Simulation summary

Hf₂WAl₃ in R-3m, no. 166, -1.5% [0001] uniaxial strain | AM05 | cell volume per atom: 17 Å3/atom
Ti₂TaSb in P4/mmm, no. 123 | r2SCAN meta-GGA | formation energy: -0.4 eV/atom
Ti₂ZrNi₄Sb₄ in I-42m, no. 121, shear strain of +1.5% between the [100] and [001] directions | DD-r2SCANH+SOC | theoretical energy band gap: 1.0 eV
WMo₂ in P4/mmm, no. 123, using the TaMo₂ cell parameters | r2SCAN meta-GGA | near-Fermi-level density of states (DOS, window half-width ≈ 0.2 eV): 0.497 states/eV per atom | ħω_p (directional average): 7.361 eV | ωp (basal plane): 7.380 eV | ħω_p,c: 7.324 eV | ρ0λ averaged over transport directions: 7.520 10⁻¹⁶ Ω m² | ρλ perpendicular to the c-axis: 7.558 10⁻¹⁶ Ω m²